Within r2SCAN+rVV10, NaSbPo2 [C2/c] is found to have an average Bader charge of Na of 0.83 e, an average Bader charge of Sb of 0.34 e and an average Bader charge of Po of -0.59 e.
Within r2SCAN meta-GGA, Sc5Mg4 [I4/mmm] is found to have an average Bader charge of Sc of 0.31 e and an average Bader charge of Mg of -0.39 e.
hexagonal FeInO3 [P63/mmc] was studied in r2SCAN+U, where its average Bader charge of Fe equals 1.89 e, its average Bader charge of In equals 1.97 e and its average Bader charge of O equals -1.29 e.
Within r2SCAN meta-GGA, Hf4Zn2Al5 [P2/m] is found to have an average Bader charge of Hf of 0.95 e, an average Bader charge of Zn of -1.05 e and an average Bader charge of Al of -0.34 e.
ZrPd6Au [P4/mmm] was studied in r2SCAN meta-GGA, where its average Bader charge of Zr equals 1.84 e, its average Bader charge of Pd equals -0.27 e and its average Bader charge of Au equals -0.20 e.
Within r2SCAN+U+rVV10, Rb3Mn2Br2Cl5 [I4/mmm] is found to have an average Bader charge of Rb of 0.87 e, an average Bader charge of Mn of 1.44 e, an average Bader charge of Br of -0.78 e and an average Bader charge of Cl of -0.79 e.
Within r2SCAN meta-GGA, Rh3ZnC [Pm-3m] is found to have an average Bader charge of Rh of 0.06 e, an average Bader charge of Zn of 0.56 e and an average Bader charge of C of -0.75 e.
Hf2ZrFeCu2Al3 [Amm2] was studied in r2SCAN meta-GGA, where its average Bader charge of Hf equals 1.43 e, its average Bader charge of Zr equals 1.44 e, its average Bader charge of Fe equals -2.98 e, its average Bader charge of Cu equals -2.21 e and its average Bader charge of Al equals 1.03 e.
Within r2SCAN+rVV10, C18H22N2O6 [C2] is found to have an average Bader charge of C of 0.46 e, an average Bader charge of H of 0.06 e, an average Bader charge of O of -1.20 e and an average Bader charge of N of -1.24 e.
ScZrIn2 [Cmmm] was studied in r2SCAN meta-GGA, where its average Bader charge of Sc equals 1.25 e, its average Bader charge of Zr equals 0.84 e and its average Bader charge of In equals -1.05 e.
Within r2SCAN+U, BiCu2O4 [Fddd] is found to have an average Bader charge of Bi of 2.14 e, an average Bader charge of Cu of 1.19 e and an average Bader charge of O of -1.13 e.
TaNbO5 [P21/c] was studied in r2SCAN meta-GGA, where its average Bader charge of Ta equals 2.90 e, its average Bader charge of Nb equals 2.99 e and its average Bader charge of O equals -1.18 e.
Within r2SCAN meta-GGA, Ti2BiAs [P63/mmc] is found to have an average Bader charge of Ti of 1.35 e, an average Bader charge of Bi of -1.02 e and an average Bader charge of As of -1.68 e.
Within r2SCAN meta-GGA, LaTaPt2Sn2 [Pmn21] is found to have an average Bader charge of La of 1.53 e, an average Bader charge of Ta of 1.55 e, an average Bader charge of Pt of -1.67 e and an average Bader charge of Sn of 0.13 e.
Pd12CuAu3 [P4/mmm] was studied in r2SCAN meta-GGA, where its average Bader charge of Pd equals 0.01 e, its average Bader charge of Cu equals 0.31 e and its average Bader charge of Au equals -0.16 e.
Within r2SCAN+U, TlUV2O8 [P-3m1] is found to have an average Bader charge of Tl of 0.88 e, an average Bader charge of U of 2.97 e, an average Bader charge of V of 2.29 e and an average Bader charge of O of -1.05 e.
ZrPdAgZn [F-43m] was studied in r2SCAN meta-GGA, where its average Bader charge of Zr equals 1.68 e, its average Bader charge of Pd equals -1.09 e, its average Bader charge of Ag equals -0.69 e and its average Bader charge of Zn equals 0.11 e.
Ba5Mg4Ga [P4/mmm] was studied in r2SCAN meta-GGA, where its average Bader charge of Ba equals 0.94 e, its average Bader charge of Mg equals -0.84 e and its average Bader charge of Ga equals -1.35 e.
Within r2SCAN meta-GGA, Ca4RuIn [C2/c] is found to have an average Bader charge of Ca of 1.21 e, an average Bader charge of Ru of -2.06 e and an average Bader charge of In of -2.77 e.
NiRh2Pt6 [C2/m] was studied in r2SCAN meta-GGA, where its average Bader charge of Ni equals 0.55 e, its average Bader charge of Rh equals 0.22 e and its average Bader charge of Pt equals -0.17 e.
Y2NiRhO6 [P21/c] was studied in r2SCAN+U, where its average Bader charge of Y equals 2.25 e, its average Bader charge of Ni equals 1.33 e, its average Bader charge of Rh equals 1.54 e and its average Bader charge of O equals -1.23 e.
Within r2SCAN+rVV10, Sr6PdBi2 [P-62m] is found to have an average Bader charge of Sr of 1.21 e, an average Bader charge of Pd of -2.93 e and an average Bader charge of Bi of -2.15 e.
Within r2SCAN+rVV10, CaSbTe2F [P4/nmm] is found to have an average Bader charge of Ca of 1.61 e, an average Bader charge of Sb of 0.59 e, an average Bader charge of Te of -0.66 e and an average Bader charge of F of -0.88 e.
Ho2YbSe4 [Pnma] was studied in r2SCAN+rVV10, where its average Bader charge of Ho equals 1.87 e, its average Bader charge of Yb equals 1.56 e and its average Bader charge of Se equals -1.33 e.